DFT results

the gas-phase dissociative ionization e⁻ + GaH3(NMe3) → GaH2(NMe3) + H⁺ + 2 e⁻ was studied in CCSD(T)//ωB97X-D3(BJ) (remark: not checked against measurements), where its thermochemical onset at 0 K equals 17.19 eV.
the gas-phase ion-pair formation e⁻ + Mo(iPrCp)H → Mo(iPrCp)⁺ (rearranged) + H⁻ + e⁻ was studied in PBE0-D3(BJ)//ωB97X-D3(BJ) (remark: not checked against measurements; a ground state's spin is unsure), where its thermochemical onset at 0 K equals 7.96 eV.